Computed values

1. ordered GaP$_{0.75}$As$_{0.25}$ in P222$_1$, orthorhombic, P$_{\mathrm{As}}^{0}$ center, 32-atom cell, μ$_i$ = μ$_i$(pure element): LDA (remark: doubtful: it includes the strain energy of another functional's geometry) formation energy -0.14 eV
2. Al$_4$Ni in I4/mmm, tetragonal, Ni$_{\mathrm{Al}}^{0}$ center (13-fold site), in the aluminum-rich limit, using a cell of 45 atoms: r²SCAN+rVV10 (remark: doubtful) formation energy 0.98 eV
3. ordered Hf$_{0.75}$Ti$_{0.25}$Se$_{1.5}$Te$_{0.5}$ in P2/m, monoclinic, Vac$_{\mathrm{Te}}^{0}$ center, 24-atom cell, μ$_i$ = μ$_i$(pure element): HSE06+D3(BJ) (remark: doubtful: it includes the strain energy of another functional's geometry) formation energy 3.56 eV
4. Mo$_2$MgSi$_2$ in P4/mbm, tetragonal, Mg$_{\mathrm{Mo}}^{0}$ center, 30-atom cell, μ$_i$ = μ$_i$(pure element): r2SCAN formation energy 2.19 eV
5. PbCdRb$_2$ in Cmcm, orthorhombic, Rb$_{\mathrm{i}}^{0}$ center, 32-atom cell, μ$_i$ = μ$_i$(pure element): PBEsol (remark: doubtful) formation energy 0.82 eV
6. In$_2$Au$_3$PdCa$_2$ in P3m1, trigonal, Vac$_{\mathrm{Au}}^{0}$ center (next to 3 Au, 4 Ca, 3 In and 1 Pd), 32-atom cell, μ$_i$ = μ$_i$(pure element): WC (remark: doubtful: it includes the strain energy of another functional's geometry) formation energy 1.21 eV
7. Ta2W2MoSi10 in Fmm2, neutral W vacancy (site 1 of 2), 45-atom cell, from the pure elements: MACE-MPA-0 (machine-learned potential) formation energy 3.06 eV
8. AlGa$_4$In$_2$As$_7$ in R3m, rhombohedral, In$_{\mathrm{Al}}^{0}$ center, 56-atom cell, μ$_i$ = μ$_i$(pure element): MS1 (remark: doubtful: it includes the strain energy of another functional's geometry) formation energy 0.80 eV